Simulation summary

crystal & symmetry & system & theory & result \\
\hline
GeSi3C3Sn & P3m1 & - & WC & near-Fermi-level density of states (DOS, window half-width ≈ 0.4 eV) 0.127 states/eV per atom \\
Pd$_{2}$Pt$_{7}$AuAg & No. 8 & biaxially strained by +0.5% in the (010) plane & DFT-PBEsol & near-Fermi-level density of states (DOS, window half-width ≈ 0.4 eV) 1.294 states/eV per atom; total energy per atom referenced to zero strain 0.404 meV atom⁻¹; average in-plane stress (σ$_{xx}$ + σ$_{yy}$)/2 (tensile > 0) 0.782 GPa \\
Sn & Cmcm & - & DFT (LDA) & near-Fermi-level density of states (DOS, window half-width ≈ 0.4 eV) 0.104 states/eV per atom \\
LuCu$_{4}$Al$_{8}$ & No. 139 & - & PBEsol+SOC & near-Fermi-level density of states (DOS, window half-width ≈ 0.4 eV) 0.265 states/eV per atom \\
VSSe & No. 8 & ferromagnetic order & rev-vdW-DF2 & near-Fermi-level density of states (DOS, window half-width ≈ 0.4 eV) 0.547 states/eV per atom; spin polarisation near the Fermi level -17.31 %; largest local magnetic moment (spin contribution) 0.766 μB \\
C$_{10}$H$_{4}$Bi$_{2}$S$_{2}$ & No. 14 & - & r²SCAN+D4 & near-Fermi-level density of states (DOS, window half-width ≈ 0.4 eV) 0.093 states/eV per atom \\
CoPd$_{2}$ & No. 63 & ferromagnetic alignment & DFT-HSE06 & near-Fermi-level density of states (DOS, window half-width ≈ 0.4 eV) 0.299 states/eV per atom; spin polarisation near the Fermi level -37.34 %; largest local magnetic moment (spin contribution) 2.474 μB \\
Cu$_{5}$Ni$_{7}$ & No. 156 & - & MN15-L & near-Fermi-level density of states (DOS, window half-width ≈ 0.4 eV) 0.963 states/eV per atom; spin polarisation near the Fermi level -69.35 %; largest local magnetic moment (spin contribution) 0.836 μB \\
Sc6Ru3Ir2 & Immm & - & SOGGA & near-Fermi-level density of states (DOS, window half-width ≈ 0.4 eV) 0.570 states/eV per atom \\
W$_{2}$NiPt & No. 47 & - & DFT-PBEsol & near-Fermi-level density of states (DOS, window half-width ≈ 0.4 eV) 0.773 states/eV per atom \\
CrMoP$_{2}$ & No. 164 & - & OFR2 & near-Fermi-level density of states (DOS, window half-width ≈ 0.4 eV) 0.545 states/eV per atom \\
TiCoIrAl & P4222 & - & r²SCAN+rVV10 & near-Fermi-level density of states (DOS, window half-width ≈ 0.4 eV) 0.305 states/eV per atom; spin polarisation near the Fermi level 74.70 %; largest local magnetic moment (spin contribution) 1.338 μB \\
TaRuSi & No. 62 & in the TaCoSi lattice & DFT-PBEsol & near-Fermi-level density of states (DOS, window half-width ≈ 0.4 eV) 0.581 states/eV per atom \\
Cd3Zn8 & C2/m & on the lattice of Au3Zn8 & DFT-r2SCAN & near-Fermi-level density of states (DOS, window half-width ≈ 0.4 eV) 0.287 states/eV per atom \\
Zr3PdSi3 & C2/m & +4.5% biaxial strain in the (001) plane & DFT-PBEsol & near-Fermi-level density of states (DOS, window half-width ≈ 0.4 eV) 0.478 states/eV per atom; total energy per atom referenced to zero strain 57.41 meV atom⁻¹; average in-plane stress (σ$_{xx}$ + σ$_{yy}$)/2 (tensile > 0) 11.20 GPa \\
Zr$_{4}$Fe$_{7}$Ge$_{6}$ & No. 229 & - & DFT-r2SCAN & near-Fermi-level density of states (DOS, window half-width ≈ 0.4 eV) 0.919 states/eV per atom; spin polarisation near the Fermi level -29.53 %; largest local magnetic moment (spin contribution) 2.139 μB \\